DFT results

DFT-PBE predicts that a slab model of the (112̄0) surface of Si₃C (~8 Å thick) has a density of states within about 0.2 eV of the Fermi energy of 0.290 states/eV per atom.

PET-OMat-S (machine-learned potential) gives the (010) surface plane of Ti₇Hf₂ (Amm2, no. 38) (6.8 Å thin film) an E_surf of 1.9 J/m2.

DFT-PBEsol predicts that the (010) surface plane of ordered Cd₀.₇₅Zn₀.₂₅Se (Cm, no. 8) (6.3 Å thin film) has an E_surf of 0.3 J/m2.

DFT-PBEsol predicts that the (100) surface of α-cristobalite SiO2 (P43212) (7.6 Å film) has a CBM depth below vacuum of 2.4 eV. As measured, SiO2 (phase not stated) has an electron affinity of 0.9 eV.

DFT-r2SCAN predicts that the (10-10) surface of MgTe (P6422) (6.5 Å film) has an ionization potential (IP) of 5.6 eV.

DFT-PBE predicts that Si replacing As (Si_As) (site 4 of 6) in Al₃Ga₂InAs₆ (P1, no. 1) (site fraction 1/12) has a lattice constant a of 4.090 Å, a b of 7.125 Å, a c of 10.91 Å, a mean distance between the dopant and its 4 nearest neighbours of 2.478 Å and a change in cell volume per atom of -0.169 %.

MS2 predicts that a neutral Nb vacancy in KNbO3 (Pm) (30-atom cell, from the pure elements) (remark: doubtful: it includes the strain energy of another functional's geometry) has a formation enthalpy of 13.4 eV.

DFT-PBEsol predicts that the (110) surface plane of rock salt MgSe (11.7 Å thin film) has an ionization potential (IP) of 5.0 eV.

DFT-r2SCAN gives Ba2MgInSiGe (Cm) a density of states within about 0.4 eV of the Fermi energy of 0.418 states/eV per atom and a Ba₂MgInGe₂–Ba₂MgInSi₂ mixing energy (Pmm2 endmembers as reference) of 0.047 meV per atom.

DFT-PBE predicts that Al3InP2As2 (P1) has an electron effective mass of 0.36 m₀.

HSE06@PBE predicts that CaCl₂ (P3̄m1, no. 164) has a theoretical band-gap energy of 6.9 eV. As measured, CaCl2 (Pnnm) has a band gap of 10.5 eV (single crystal, XPS and quantum yield).

PBE+D3(BJ) gives WMoSe4 (Pmma) a heat of formation of -0.6 eV/atom.